Calculated properties

Compound & Space group & Functional & Unscreened Drude plasma energy [eV] & Energy of the lowest-lying plasmon [eV] & Opaque-surface solar absorptance α$_{sol}$ [%] & Daylight transmittance of a 10 nm film [%] & Average interband contribution to Im(ε) in the 800–2500 nm range \\
\hline
Al$_{2}$RuCo & P4/mmm & r2SCAN meta-GGA & 4.57 & 20.98 & 44 & 28 & 29 \\